Calculated properties

DFT (r2SCAN) predicts that Sc$_3$V$_{11}$C$_{12}$ (C2/m, #12) has a magnetic moment of 0.0 μ_B/atom.

DFT (r2SCAN) gives LaAlF$_6$ (R$\bar{3}$m, #166) a crystallographic density D$_x$ of 5.04 g/cm^3 and an energy of cohesion of 5.75 eV atom⁻¹.

DFT (r2SCAN) predicts that Li$_2$V$_2$Mo$_3$S$_{10}$ (Cmcm, #63) has a B$_0$ of 58 GPa.

DD-RSH-CAM with spin-orbit coupling gives Rb$_2$SnTe$_5$ (I4/mcm, #140) a calculated electronic band gap of 1.1 eV.

DFT (r2SCAN) gives Al24GeSi5O48 (P2/m) a magnetic moment of 0.0 μ_B/atom.

r2SCANh predicts that CaZnWO5 (C2/m) has a magnetic moment of 0.0 μ_B/atom.

DFT (r2SCAN) predicts that KPt$_6$Si$_4$ (P6/mmm, #191) has a magnetic moment of 0.0 μ_B/atom.

r2SCAN+rVV10 gives Li$_2$In$_5$As$_3$Te$_4$ (Cmc2$_1$, #36) a magnetic moment of 0.0 μ_B/atom.

DFT (r2SCAN) predicts that CrHfNb$_{10}$Te$_{16}$ (Pm, #6) has a shear modulus μ of 34 GPa and a modulus of elasticity in tension of 84 GPa.

DFT (r2SCAN) predicts that La4C9 (R3c) has an elongation of the crystal's equilibrium form of 1.

DFT (r2SCAN) gives BiAl(BO3)2 (R-3) an enthalpy of formation of -2.5 eV atom⁻¹.

r2SCAN+U+rVV10 predicts that Co$_8$AlTi$_3$TcSi$_{16}$O$_{51}$ (P1, #1) has an enthalpy of formation of -2.6 eV atom⁻¹.

HSEsol gives SrPH (P2$_1$/m, #11) a calculated E$_g$ (direct) of 1.42 eV, a crystallographic density D$_x$ of 3.28 g/cm^3 and a decomposition energy ΔE$_d$ (compound minus competing phases) of -65 meV atom⁻¹.

r2SCAN+rVV10 gives Cs$_3$BiO (Cm, #8) a B$_0$ of 13 GPa.

r2SCAN+rVV10 gives BaHfSe$_3$ (Pnma, #62) a crystallographic density D$_x$ of 6.64 g/cm^3, a decomposition energy ΔE$_d$ (compound minus competing phases) of 28 meV atom⁻¹ and an energy of cohesion of 5.32 eV atom⁻¹.

DFT (r2SCAN) predicts that Na8GaAl4HSi6BO26F (P1) has a crystallographic density D$_x$ of 2.53 g/cm^3, a decomposition energy ΔE$_d$ (compound minus competing phases) of 25 meV atom⁻¹ and an energy of cohesion of 5.55 eV atom⁻¹.

DD-r2SCANH with spin-orbit coupling predicts that Ca$_3$Th$_3$F$_{16}$ (P321, #150) has a minimum direct energy gap less the fundamental gap with the dielectric-dependent hybrid DD-r²SCANH of 0.00 eV.

DFT (r2SCAN) predicts that Ti$_6$Ru$_7$Be (10$\bar{1}$0) (R$\bar{3}$, #148) has an E$_{vac}$ − E$_F$ of 4.2 eV.

DFT (r2SCAN) predicts that ScSb5O14 (P-1) has a shear modulus μ of 93 GPa and a modulus of elasticity in tension of 234 GPa.

DFT (r2SCAN) predicts that ScAlF$_6$ (R$\bar{3}$, #148) has a B$_0$ of 22 GPa.

DFT (r2SCAN) gives TaVB$_2$ (Pbcm, #57) a B$_0$ of 289 GPa.

DFT (r2SCAN) gives SrAu$_4$Zn$_2$ (312) (I4/mmm, #139) a surface energy γ of 0.8 J/m².

DFT (r2SCAN) predicts that Ca$_2$CuO$_2$Cl (R$\bar{3}$m, #166) has a calculated E$_g$ (direct) of 3.17 eV.

DFT (r2SCAN) predicts that MgAuGa2 (P63mc) (no spin) has an average volume per atom of 18 Å³/atom.

DFT (r2SCAN) predicts that NdCo3Si2 (P6/mmm) (remark: 4f moments left out) has a magnetic moment of 0.0 μ_B/atom.

r2SCAN+rVV10 gives Hg$_2$CdZn$_2$Be$_3$Te$_8$ (P$\bar{4}$, #81) a B$_0$ of 51 GPa.

r2SCAN+U gives a neutral vacant oxygen site ($\mathrm{Va_{O}}$) in NiMnSi$_2$O$_6$ (P2$_1$/c, #14) a net magnetic moment of the vacancy supercell relative to the pristine supercell of 0.00 μB.

DFT (r2SCAN) gives a neutral vacant oxygen site ($\mathrm{Va_{O}}$) in SrAg$_3$Ru$_4$O$_{12}$ (C2/m, #12) (O-rich regime) an E$_f$ of 3.0 eV.

r2SCAN+rVV10 predicts that Ag$_3$InF$_6$ (R$\bar{3}$, #148) has a crystallographic density D$_x$ of 6.31 g/cm^3, a decomposition energy ΔE$_d$ (compound minus competing phases) of 37 meV atom⁻¹ and an energy of cohesion of 3.57 eV atom⁻¹.

DFT-PBEsol gives NaCaMgCo2Ge2 (P4/nmm) an enthalpy of formation of -0.3 eV atom⁻¹.

r2SCANh predicts that La$_8$Ga$_{16}$O$_{35}$Se (Cm, #8) has a calculated electronic band gap of 3.4 eV.

hybrid DFT (HSE06) gives Mg$_2$Sn$_3$Se$_5$S$_3$ (P2$_1$3, #198) a calculated E$_g$ (direct) of 1.45 eV.